Computed values

Q: What does PET-OMAD-S (machine-learned potential) give for CsPbI₂Br in Cmc2₁?
A: The formation energy is -1.23 eV per atom.

Q: What does PBEsol give for the (11-20) surface plane of MgPb₃SnS₅ in R3m (6.1 Å thick layer)?
A: The ionization potential is 4.34 eV.

Q: What does HSE06 give for the (010) surface plane of Sc₂IrCoGa₄ in Amm2 (8.1 Å thick layer)?
A: The work function is 4.41 eV.

Task: estimate the rev-vdW-DF2 result for neutral S on the Pt site in SnPtS₄ in P3m1 (24-atom cell, chemical potentials of the pure elements).
Answer: formation energy 2.36 eV

Task: estimate the LDA result for Mo₄Se₅Te₃ in Cm (remark: doubtful: it includes the strain energy of another functional's geometry).
Answer: formation energy -0.55 eV per atom

Q: What does SevenNet-0 (machine-learned potential) give for a Ta atom occupying a Nb lattice site in NbReS₄ in P-1 (on 1 of 6 sublattice sites) (remark: doubtful: it includes the strain energy of another functional's geometry)?
A: The substitution energy is -0.25 eV.

Q: What does LDA give for CeHg3 in P63/mmc?
A: The density of states within about 0.2 eV of the Fermi level is 2.923 states/eV per atom, the spin polarisation near the Fermi level is 67.55 % and the largest spin moment on one atom is 0.682 μB.

Task: estimate the r2SCAN result for a neutral N-site vacancy in Sc₄SnN₂S in P-6m2 (cell size N_atoms = 32).
Answer: mean outward shift of the defect site's first shell of neighbours 0.086 Å and largest shift of a host atom 0.090 Å

Task: estimate the HSE06 result for the (001) surface plane of CaRu₄Sn₆ in I-42m (14.7 Å thick layer).
Answer: density of states within about 0.2 eV of the Fermi level 0.447 states/eV per atom

Q: What does r2SCAN give for the (11-20) surface of Ga4AlN2P3 in R3m (7.2 Å film)?
A: The electron affinity is 4.17 eV.

Task: estimate the r2SCAN result for a Mn atom occupying a Ti lattice site in D019 Ti₃In (on 1 of 18 sublattice sites) (remark: doubtful: the cells may be in different spin or electronic states, so their differences needn't come from the stated change).
Answer: substitution energy -0.09 eV

Q: What does HISS give for MgPb2SnS4 in P-1?
A: The computed widest gap near the Fermi level is 1.021 eV and the computed gap between filled and empty levels is 1.021 eV.

Task: estimate the r2SCAN result for YLuO₃ in R-3.
Answer: volume 14.1 Å³ per atom

Q: What does HSEsol give for a S atom occupying a Te lattice site (site 1 of 3) in Sn₄Te₅ in P-3m1 (5% S-doped)?
A: The density of states within about 0.4 eV of the Fermi level is 0.388 states/eV per atom.

Q: What does PBEsol give for Ta3V3Si2Ge in P-6?
A: The bulk modulus is 207 GPa.

Q: What does r2SCAN give for a P atom occupying a N lattice site (site 4 of 4) in ZrTi₂N₃ in P-3m1 (on 1 of 24 sublattice sites)?
A: The lattice constant a is 3.100 Å, the lattice constant c is 15.26 Å, the mean distance from the doped site to its 6 nearest neighbours is 2.410 Å and the change in volume per atom is 2.342 %.

Q: What does HSE06 give for the (100) surface plane of HfNi₂Cu in I4/mmm (5.6 Å thick layer)?
A: The density of states within about 0.2 eV of the Fermi level is 0.646 states/eV per atom.

Task: estimate the PBEsol result for ZrNbN in P4/nmm.
Answer: density of states within about 0.2 eV of the Fermi level 0.450 states/eV per atom

Task: estimate the r²SCAN+D3(BJ)-ATM+SOC result for Mg₂CdZn₂Te₅ in I-4m2.
Answer: hole mass (harmonic mean over directions) 0.312 m_e

Task: estimate the BEEF-vdW result for the (11-20) surface plane of CaAuAs in P-6m2 (10.8 Å thick layer).
Answer: density of states within about 0.2 eV of the Fermi level 0.274 states/eV per atom

Task: estimate the rev-vdW-DF2 result for the (100) surface plane of Ni₃Ge in I4/mmm (5.4 Å thick layer).
Answer: computed band gap 0.00 eV

Task: estimate the HSE06 result for MgZn2HgSTe3 in Amm2.
Answer: computed band gap 0.94 eV

Q: What does SevenNet-0 (machine-learned potential) give for Hf4Zr2CO2 in C2/m?
A: The shear modulus (Hill average) is 38.61 GPa, the Young's modulus (Hill average) is 107.1 GPa, the highest zone-centre vibration of the computed cell is 529.3 cm⁻¹, the energy of mixing from Zr6CO2 and Hf6CO2 in the P-31m structure is -19.60 meV/atom, the Poisson's ratio (Hill average) is 0.387 and the longitudinal speed of sound in a polycrystal is 4.391 km/s.

Task: estimate the HSE06 result for BaCuCrS3 in P21/m.
Answer: largest spin moment on one atom 3.003 μB

Task: estimate the PBEsol result for a neutral Al interstitial in LaRuPd₂Al₄ in R-3m (cell size N_atoms = 32).
Answer: density of states within about 0.4 eV of the Fermi level 0.436 states/eV per atom

Q: What does r2SCAN give for the (010) surface of Pt5Al in Cmmm (11.7 Å film)?
A: The work function is 5.44 eV.

Q: What does PBEsol give for the (100) surface plane of InGa₂As₂Sb in I-4m2 (4.2 Å thick layer)?
A: The ionization potential is 4.87 eV.

Q: What does r²SCAN+SOC give for an Y atom occupying a Sc lattice site (site 1 of 3) in Sc₅SiS₅ in C2/m (on 1 of 20 sublattice sites) (remark: doubtful: it includes the strain energy of another functional's geometry)?
A: The substitution energy is -0.16 eV.

Q: What does PET-OMat-S (machine-learned potential) give for the (101) surface plane of BaCoGe in P4/nmm (14.8 Å thick layer)?
A: The surface energy is 0.50 J/m².

Task: estimate the PBEsol result for As substituting for Po in Hg2PoTe in P4/mmm (1 in 8).
Answer: substitution energy 0.61 eV

Task: estimate the PBEsol result for a neutral Ni-on-Cu antisite (14-fold site) in YNi4Cu8 in C2/m (26-atom cell, from the pure elements).
Answer: formation energy -0.03 eV

Task: estimate the r2SCAN result for the (11-20) surface of Ti4GaSn in P-6m2 (6.9 Å film).
Answer: surface energy 1.69 J/m²